DFT results

Sr2RhZn3Sn4 (P-4m2, no. 115) by DFT (r2SCAN) → resistivity times mean free path along worst axis 33.4 ×10⁻¹⁶ Ω m²
Ba2MgPt3Sn4 (P-4m2, no. 115) by DFT (r2SCAN) → resistivity times mean free path along worst axis 28.5 ×10⁻¹⁶ Ω m²
Hf6GeSb2 (P-62m, no. 189) by DFT (r2SCAN) → resistivity times mean free path along worst axis 50.6 ×10⁻¹⁶ Ω m²
Rh6Ga5Al (Immm, no. 71) by DFT (r2SCAN) → resistivity times mean free path along worst axis 15.9 ×10⁻¹⁶ Ω m²
Sc2SnS (R-3m, no. 166) by DFT (r2SCAN) → resistivity times mean free path along worst axis 28.2 ×10⁻¹⁶ Ω m²
Bi2Cu2InO4Te2 (I4/mmm) by r²SCAN+rVV10 → resistivity times mean free path along worst axis 720 ×10⁻¹⁶ Ω m²
Sr4Pd3Cu (Pmm2, no. 25) by DFT (r2SCAN) → resistivity times mean free path along worst axis 32.1 ×10⁻¹⁶ Ω m²
SrCa7Mn5Ti3O23 (P1, no. 1) by r²SCAN+U → resistivity times mean free path along worst axis 170 ×10⁻¹⁶ Ω m², spin polarisation of current 100 %
Y2AsP (P4/mmm, no. 123) by DFT (r2SCAN) → resistivity times mean free path along worst axis 134 ×10⁻¹⁶ Ω m²
RuAu2Zn5 (I4/mmm, no. 139) by DFT (r2SCAN) → resistivity times mean free path along worst axis 30.2 ×10⁻¹⁶ Ω m²
Mg2CoIrP2 (Ibam) by DFT (r2SCAN) → resistivity times mean free path along worst axis 44.2 ×10⁻¹⁶ Ω m²
NbV2Pt8 (C2/m, no. 12) by DFT (r2SCAN) → resistivity times mean free path along worst axis 33.4 ×10⁻¹⁶ Ω m²